DFT results

LDA predicts that a tetragonal Sr₂SbBr(101) slab (I4₁/amd, tetragonal) (film 17.5 angstroms in thickness) has a VBM depth below vacuum of 3.28 eV. PBEsol gives a monoclinic Sc₄N₂Se₃(010) slab (C2/m, monoclinic) (film 3.7 angstroms in thickness) a VBM depth below vacuum of 6.03 eV. HSE06 predicts that the (10-11) surface of SnGe (P63/mmc) (10.9 Å film, hydrogen-capped) has a VBM depth below vacuum of 4.74 eV. rVV10 gives a sheet of MgAu2F8 (C2/m) (1 layer) a VBM depth below vacuum of 8.27 eV.